crystal & case & theory & remark & result \\
\hline
La,Ta-codoped polar orthorhombic HfO$_{2}$ (Pca2₁) with 6.25% La and 6.25% Ta on the cation sites & (001) film at +2% biaxial strain, one quasi-random Hf28La2Ta2O64 cell, single domain, axis 1 the long one and 3 along the polarization as counted from fluorite & r2SCAN+rVV10 & not checked against measurements & piezoelectric constant e33 -2.34 C/m²; piezoelectric constant e31 -3.65 C/m²; piezoelectric constant e32 -2.07 C/m²; piezoelectric constant e15 -0.66 C/m²; piezoelectric constant e24 0.36 C/m² \\
GaN (wurtzite), Sr content 25% and Ge content 25% of cation sites & stress-free, one quasi-random Ga24Sr12Ge12N48 cell, single domain & DFT-LDA & not checked against measurements; the gap is narrow, which makes responses unsure & piezoelectric constant e33 0.91 C/m²; piezoelectric constant e31 -0.30 C/m²; piezoelectric constant e15 -0.22 C/m²; piezoelectric constant e31,f of a clamped film -0.65 C/m² \\